Calculated properties

Crystal	Symmetry	Theory	Result
PuGe3	Pm-3m	r2SCAN	Ge 4p electron count per atom (filled states) 2.3; occupied Ge 4p band center relative to the Fermi level -3.13 eV
MgZrCu2	Fm-3m	r2SCAN	Zr 4d electron count per atom (filled states) 3.6; occupied Zr 4d band center relative to the Fermi level -1.98 eV; Cu 3d electron count per atom (filled states) 9.7; occupied Cu 3d band center relative to the Fermi level -3.23 eV
La4CO3	Cmmm	r2SCAN	O 2p electron count per atom (filled states) 4.8; occupied O 2p band center relative to the Fermi level -4.86 eV
La6Co13Sn	I4/mcm	r2SCAN	La 5d electron count per atom (filled states) 2.4; occupied La 5d band center relative to the Fermi level -1.70 eV; La 4f electron count per atom (filled states) 0.2; occupied La 4f band center relative to the Fermi level -1.27 eV; Co 3d electron count per atom (filled states) 7.7; occupied Co 3d band center relative to the Fermi level -2.67 eV
Y7Ru6Sn23	P-3m1	r2SCAN	Y 4d electron count per atom (filled states) 2.2; occupied Y 4d band center relative to the Fermi level -2.22 eV; Ru 4d electron count per atom (filled states) 7.6; occupied Ru 4d band center relative to the Fermi level -1.96 eV; Sn 5s electron count per atom (filled states) 1.4; occupied Sn 5s band center relative to the Fermi level -7.04 eV
La3Pd20Si6	Fm-3m	r2SCAN	La 5d electron count per atom (filled states) 2.0; occupied La 5d band center relative to the Fermi level -3.14 eV; La 4f electron count per atom (filled states) 0.2; occupied La 4f band center relative to the Fermi level -2.75 eV; Pd 4d electron count per atom (filled states) 9.3; occupied Pd 4d band center relative to the Fermi level -3.26 eV
Hg2GeSe	Pmn2_1	r2SCAN+rVV10	Hg 5d electron count per atom (filled states) 10; occupied Hg 5d band center relative to the Fermi level -7.18 eV; Ge 4s electron count per atom (filled states) 1.8; occupied Ge 4s band center relative to the Fermi level -7.58 eV; Ge 4p electron count per atom (filled states) 2.2; Se 4p electron count per atom (filled states) 4.3
Mg3Pt2Cu	Cmmm	r2SCAN	Pt 5d electron count per atom (filled states) 9.4; occupied Pt 5d band center relative to the Fermi level -3.34 eV; Cu 3d electron count per atom (filled states) 9.8; occupied Cu 3d band center relative to the Fermi level -3.10 eV
Pd6AgAu	C2/m	r2SCAN	Pd 4d electron count per atom (filled states) 9.3; occupied Pd 4d band center relative to the Fermi level -2.25 eV; Ag 4d electron count per atom (filled states) 9.8; occupied Ag 4d band center relative to the Fermi level -4.13 eV; Au 5d electron count per atom (filled states) 9.7; occupied Au 5d band center relative to the Fermi level -3.97 eV
Na2LiSb	P63/mmc	r2SCAN+rVV10	Sb 5s electron count per atom (filled states) 1.7; occupied Sb 5s band center relative to the valence band maximum -8.09 eV; Sb 5p electron count per atom (filled states) 4.8; occupied Sb 5p band center relative to the valence band maximum -1.17 eV
Sc3Mg3In2	Pmmm	r2SCAN	Sc 3d electron count per atom (filled states) 2.0; occupied Sc 3d band center relative to the Fermi level -1.17 eV; In 5s electron count per atom (filled states) 1.4; occupied In 5s band center relative to the Fermi level -5.74 eV; In 5p electron count per atom (filled states) 3.2; occupied In 5p band center relative to the Fermi level -2.09 eV
BaZn3Ga2	C2/m	r2SCAN	Ba 5p electron count per atom (filled states) 5.9; occupied Ba 5p band center relative to the Fermi level -13.68 eV; Zn 3d electron count per atom (filled states) 10; occupied Zn 3d band center relative to the Fermi level -7.55 eV; Ga 4s electron count per atom (filled states) 1.6; occupied Ga 4s band center relative to the Fermi level -6.17 eV
silver indium sulfide	Pmn2_1	r2SCAN+rVV10	Ag 4d electron count per atom (filled states) 9.8; occupied Ag 4d band center relative to the Fermi level -3.62 eV; In 5s electron count per atom (filled states) 1.0; occupied In 5s band center relative to the Fermi level -7.63 eV; In 5p electron count per atom (filled states) 1.5; S 3p electron count per atom (filled states) 4.7
Cs2RbTl3I6	C2/m	r2SCAN+rVV10	Tl 6p electron count per atom (filled states) 0.9; I 5p electron count per atom (filled states) 5.5; occupied I 5p band center relative to the valence band maximum -0.97 eV
FeCl3F4	P-1	r2SCAN+U+rVV10	Fe 3d electron count per atom (filled states) 5.5; occupied Fe 3d band center relative to the Fermi level -5.33 eV; Cl 3p electron count per atom (filled states) 4.6; occupied Cl 3p band center relative to the Fermi level -2.95 eV; F 2p electron count per atom (filled states) 5.7; occupied F 2p band center relative to the Fermi level -2.46 eV
Ge13Sb13Te32	P1	r2SCAN+rVV10	Ge 4s electron count per atom (filled states) 1.8; occupied Ge 4s band center relative to the Fermi level -7.73 eV; Ge 4p electron count per atom (filled states) 2.2; Sb 5s electron count per atom (filled states) 1.9; occupied Sb 5s band center relative to the Fermi level -9.45 eV; Sb 5p electron count per atom (filled states) 2.8